UAg2Tl2Se4 [C2/m] by HSE06 (remark: doubtful) -> theoretical band-gap energy 1.69 eV
Sn5SiN8 [Pm] by HSE06 -> mixing enthalpy with respect to P63/m Si3N4 and P63/m Sn3N4 81.54 meV atom⁻¹
Co4HfGe6(0 0 1) [I-42m, #121], 12.8 Å film by r2SCAN -> near-Fermi-level density of states (DOS, window half-width ≈ 0.2 eV) 0.415 states/eV per atom
ordered Ga0.5Al0.5As [Pm, #6], neutral Ga_{i}, 48-atom cell, from the pure elements by PBEsol -> defect formation enthalpy ΔHf 2.54 eV